First-principles data

- monoclinic Hf2IrGa [P21/m]: DFT (r2SCAN) electrons per atom (filled shells, Hf 5d) 2.9, band centre from the Fermi level (filled shells, Hf 5d) -2.68 eV, electrons per atom (filled shells, Ir 5d) 7.8, band centre from the Fermi level (filled shells, Ir 5d) -3.50 eV, electrons per atom (filled shells, Ga 4s) 1.2, band centre from the Fermi level (filled shells, Ga 4s) -6.95 eV
- GdYZr2Sb2 [I4mm]: r2SCAN+rVV10 field gradient Vzz (Gd) -7.47 ×10²¹ V/m², field gradient's asymmetry (Gd) 0.00, quadrupole coupling size (Gd) 229 MHz, highest NQR line (Gd) 115 MHz, field gradient Vzz (Y) -3.94 ×10²¹ V/m², field gradient's asymmetry (Y) 0.00
- orthorhombic ScGa5 [Cmmm]: DFT (r2SCAN) plasma frequency 6.63 eV, rms Fermi velocity 7.69 ×10⁵ m/s, resistivity times mean free path 9.67 ×10⁻¹⁶ Ω m², lowest plasma frequency 6.01 eV, highest plasma frequency 7.35 eV, resistivity times mean free path along best axis 8.63 ×10⁻¹⁶ Ω m²
- C5H12N2O3 [P2/c]: r2SCAN+rVV10 mean Bader basin volume (C) 6.7 Å³, mean Bader basin volume (H) 5.4 Å³, mean Bader basin volume (O) 14.1 Å³, mean Bader basin volume (N) 17.6 Å³
- Ti2TeS2 [P21/m]: DFT (r2SCAN) Curie Weiss temperature 333 K
- monoclinic LaVF5 [C2/c]: r2SCAN+U electrons per atom (filled shells, La 5d) 0.9, band centre from the valence band top (filled shells, La 5d) -7.04 eV, electrons per atom (filled shells, La 4f) 0.2, band centre from the valence band top (filled shells, La 4f) -6.26 eV, electrons per atom (filled shells, V 3d) 3.4, band centre from the valence band top (filled shells, V 3d) -0.96 eV
- tetragonal LiGdUF8 [I-4]: r2SCAN+U shifted to the HSE06 gap refractive index at 589 nm (across c) 1.54, refractive index at 589 nm (along c) 1.58
- monoclinic TlAg2IF2 [P21/m]: DFT (r2SCAN) electrons per atom (filled shells, Tl 6s) 1.7, band centre from the valence band top (filled shells, Tl 6s) -3.76 eV, electrons per atom (filled shells, Tl 6p) 0.7, band centre from the valence band top (filled shells, Tl 6p) -3.28 eV, electrons per atom (filled shells, Ag 4d) 9.9, band centre from the valence band top (filled shells, Ag 4d) -2.83 eV
- triclinic C7H14F3O3STe2 [P-1]: r2SCAN+rVV10 mean Bader basin volume (C) 8.6 Å³, mean Bader basin volume (H) 6.5 Å³, mean Bader basin volume (O) 17.6 Å³, mean Bader basin volume (Te) 32.9 Å³, mean Bader basin volume (S) 4.8 Å³, mean Bader basin volume (F) 15.2 Å³
- orthorhombic La5Y2In [Fmm2]: DFT (r2SCAN) (remark: metallic, and in good metals electrons carry most of the heat) bulk over shear modulus 1.87, longitudinal sound speed 3.11 km/s, transverse sound speed 1.74 km/s, mean sound speed 1.93 km/s, Debye temperature 178 K, minimum lattice thermal conductivity 0.35 W/(m K)
- tetragonal Mg5Pd4In4 [I4/m]: DFT (r2SCAN) mean Bader basin volume (Mg) 6.8 Å³, mean Bader basin volume (Pd) 30.1 Å³, mean Bader basin volume (In) 24.2 Å³
- orthorhombic Zr3Cr2Ga6 [Pmmn]: DFT (r2SCAN) net magnetic moment 0.00 μB/atom
- monoclinic Li2Cu4S3 [C2/m]: r2SCAN shifted to the HSE06 gap refractive index at long wavelengths 2.76, electronic permittivity 7.62, refractive index at 589 nm 3.18, birefringence at long wavelengths 0.263, birefringence at 589 nm 0.701, onset of direct absorption at 1 per μm 1.24 eV
- Cs2Li2PaS4 [C2/m]: r2SCAN+rVV10 mean electron effective mass 4.30 m_e
- tetragonal Rh2CuSb [I4/mmm]: DFT (r2SCAN) permittivity at 633 nm (ε1) -1.7, permittivity at 633 nm (ε2) 18
- monoclinic Be2FeF6 [C2/c]: r2SCAN+U volume 11.5 Å³/atom